Crystal & System & Theory & Remark & Result \\
\hline
the gas-phase reaction HfCl3(NEtMe) → HfCl3(NHMe) + C2H4 & - & ωB97M(2)//PBE0-D3(BJ) & not checked against measurements & reaction enthalpy at 298 K 91.4 kJ/mol \\
gas-phase reaction CH3C(CH2)CCH → CH2C(CH2)CCH + H & - & ωB97M(2)//PBE0-D3(BJ) & not checked against measurements & reaction enthalpy at 298 K 376.6 kJ/mol \\
gas-phase reaction MoH2Cp2 + HOSiH2OSiH2OH → MoH(OSiH2OSiH2OH)Cp2 + H2 & second reactant: a molecular model of a pair of neighbouring silanols; surface modeled: silica & PBE0-D3(BJ)//ωB97X-D3(BJ) & not checked against measurements & reaction enthalpy at 298 K -11.0 kJ/mol \\
the gas-phase addition MoO2(acac)2 + NH3 → MoO(acac)2(NH2)(OH) & acac: acetylacetonate & PW6B95-D3(BJ)//ωB97X-D3(BJ) & not checked against measurements & reaction enthalpy at 298 K 64.9 kJ/mol \\
gas-phase reaction Al(N(CH3)2)2(EtCp) → Al(N(CH3)2)2 + EtCp & - & optB88-vdW//PBE0-D3(BJ) & not checked against measurements & reaction enthalpy at 298 K 282.8 kJ/mol \\
the gas-phase ligand exchange IrF6 + Al(CH3)2Cl → IrClF5 + Al(CH3)2F & - & r²SCAN-D4//ωB97X-D3(BJ) & not checked against measurements; strong spin-orbit coupling is left out & reaction enthalpy at 298 K -56.1 kJ/mol \\
the gas-phase abstraction SiH(CH3)3 + H → SiH(CH2)(CH3)2 + H2 & - & r²SCAN-D4//ωB97X-D3(BJ) & - & reaction enthalpy at 298 K -23.7 kJ/mol \\
the gas-phase reaction ZnMe(OEt) → ZnHMe + MeCHO & - & r²SCAN-D4//PBE0-D3(BJ) & not checked against measurements & reaction enthalpy at 298 K 107.1 kJ/mol \\
gas-phase reaction Al(EtCp)(CH3)2 → Al(EtCp)(CH3) + CH3 & - & ωB97M-V//PBE0-D3(BJ) in PySCF & not checked against measurements & reaction enthalpy at 298 K 334.2 kJ/mol \\
gas-phase reaction MoO2Br2 + HOSiH2OSiH2OH → MoO(OSiH2OSiH2OH)(OH)Br2 & second reactant: a molecular model of a pair of neighbouring silanols; surface modeled: silica & ωB97M-V//ωB97X-D3(BJ) & not checked against measurements; the new group bends back onto the metal, which a surface may not allow & reaction enthalpy at 298 K -50.7 kJ/mol; Gibbs energy of reaction at 100 °C and 1 bar 27.9 kJ/mol; Gibbs energy of reaction at 200 °C and 1 bar 48.7 kJ/mol; Gibbs energy of reaction at 300 °C and 1 bar 69.3 kJ/mol; Gibbs energy of reaction at 400 °C and 1 bar 89.6 kJ/mol \\
gas-phase protolysis CoCp2 + HCOOH → Co(HCOO)Cp + CpH & - & PBE0-D3(BJ)//ωB97X-D3(BJ) & the same calculation in ωB97M-V missed its lab check on transition metals' reaction enthalpies & reaction enthalpy at 298 K 15.2 kJ/mol \\
gas-phase reaction BMe2(OtBu) → BMe2(OH) + Me2C=CH2 & - & ωB97M-V//PBE0-D3(BJ) & not checked against measurements & reaction enthalpy at 298 K 51.0 kJ/mol; Gibbs energy of reaction at 298 K and 1 bar -3 kJ/mol; Gibbs energy of reaction at 500 K and 1 bar -39 kJ/mol; Gibbs energy of reaction at 700 K and 1 bar -74 kJ/mol \\